{"compound": "Al(CH₃)₃Cl(a) → Al(CH₃)₂Cl(a) + CH₃(a) at the Al-terminated NiAl(100) surface", "method": "harmonic transition-state theory on rev-vdW-DF2", "remark": "this method missed its lab check on barriers; a bond is so stretched that an adsorbate may be little more than its pieces", "base-10 logarithm of the forward reaction rate constant in s⁻¹ at 200 °C": 11.6, "base-10 logarithm of the forward reaction rate constant in s⁻¹ at 300 °C": 11.7, "base-10 logarithm of the forward reaction rate constant in s⁻¹ at 400 °C": 11.7}
{"compound": "In-Zn-O in the amorphous phase (In:Zn at. ratio 2:1)", "system": "In atom (with a share of the trapped electrons; neighbours O at 2.09, 2.20, 2.20 and 2.46 Å; nearest metal In at 3.13 Å; 1.71 Å from the defect) at an O vacancy (charge 0; the missing O was bonded to 3 In and 1 Zn; nearest metals In at 1.7 Å, In at 2.2 Å, Zn at 2.3 Å, In at 2.7 Å and Zn at 3.4 Å)", "method": "LAK on r2SCAN geometries", "remark": "such values missed their lab check, which had only other elements; a learned potential made the glass; it may ionize in a larger cell", "C_Q(¹¹⁵In) [MHz]": -255, "EFG asymmetry parameter η": 0.32}